First-principles data

Q: What does PET-OMat-S+D3(BJ) (machine-learned potential) give for BeAlSiP3 in Cc?
A: The heat of formation is -0.42 eV per atom.

Q: What does rVV10 give for SnTiSe2Te2 in P3m1?
A: The heat of formation is -0.48 eV per atom.

Task: estimate the PET-MAD-S 1.6 (machine-learned potential) result for In6As2PSb3 in C2/m.
Answer: heat of formation -0.08 eV per atom

Q: What does MACE-MPA-0 (machine-learned potential) give for tetragonal YIr2Sn in I4/mmm?
A: The heat of formation is -0.51 eV per atom.